Relaxed structures from a DFT study of cleavage through a sheet of Si on Ti sites in the (100) plane of TiN (Fm-3m); 2.79 Si per nm² or 1 per 4 primitive cells of the plane, neutral cell, cut between atomic planes 2.12 Å apart, with Ti and N outermost on both sides

They can include metastable forms, forms that only their symmetry keeps from distorting, and reference structures, such as a clean host or a free molecule. Many lattices were held, and may come from another functional. Learned potentials proposed many of the starting structures, and made any amorphous part.

A slab (24 N, 1 Si and 23 Ti atoms), relaxed in r2SCAN with the first 16 atoms held:
48
Lattice="5.9841 0 0 0 5.9841 0 0 0 23.1" pbc="T T F"
N 1.497 1.495 10.481
N 4.489 1.495 10.481
Ti 0.001 2.991 10.481
Ti 2.993 2.991 10.481
N 1.497 4.487 10.481
N 4.489 4.487 10.481
Ti 0.001 5.983 10.481
Ti 2.993 5.983 10.481
Ti 1.497 1.495 12.597
Ti 4.489 1.495 12.597
N 0.001 2.991 12.597
N 2.993 2.991 12.597
Ti 1.497 4.487 12.597
Ti 4.489 4.487 12.597
N 0.001 5.983 12.597
N 2.993 5.983 12.597
N 1.497 1.495 6.204
N 4.489 1.495 6.202
N 1.497 4.487 6.202
N 4.489 4.487 6.211
Ti 0.003 0.001 6.374
Ti 2.991 0.001 6.374
Ti 0.003 2.989 6.374
Ti 2.991 2.989 6.374
N 0.001 0 8.359
N 2.993 0 8.359
Ti 1.497 1.495 8.386
Ti 4.489 1.495 8.375
N 0.001 2.991 8.359
N 2.993 2.991 8.359
Ti 1.497 4.487 8.375
Ti 4.489 4.487 8.395
Ti 0.04 0.038 14.688
Ti 2.954 0.038 14.688
N 1.497 1.495 14.704
N 4.489 1.495 14.697
Ti 0.04 2.952 14.688
Ti 2.954 2.952 14.688
N 1.497 4.487 14.697
N 4.489 4.487 14.841
Ti 1.497 1.495 16.698
Ti 4.489 1.495 16.659
Ti 1.497 4.487 16.659
Si 4.489 4.487 16.66
N 3.085 3.083 16.827
N 5.893 3.083 16.827
N 3.085 5.891 16.827
N 5.893 5.891 16.827

A periodic cell of the crystal with a sheet of the guest (Ti23SiN24), relaxed in r2SCAN:
{"group": "P4/mmm", "cell": {"a": 5.984, "c": 12.659}, "sites": [["N", "1a", 0, 0, 0], ["N", "1c", 0.5, 0.5, 0], ["N", "2f", 0, 0.5, 0], ["N", "2g", 0, 0, 0.3356], ["N", "2h", 0.5, 0.5, 0.3482], ["N", "4i", 0, 0.5, 0.3337], ["N", "4k", 0.2681, 0.2681, 0.5], ["N", "8r", 0.2505, 0.2505, 0.1672], ["Si", "1d", 0.5, 0.5, 0.5], ["Ti", "1b", 0, 0, 0.5], ["Ti", "2e", 0, 0.5, 0.5], ["Ti", "2g", 0, 0, 0.1712], ["Ti", "2h", 0.5, 0.5, 0.1629], ["Ti", "4i", 0, 0.5, 0.1673], ["Ti", "4j", 0.2508, 0.2508, 0], ["Ti", "8r", 0.2452, 0.2452, 0.3333]]}
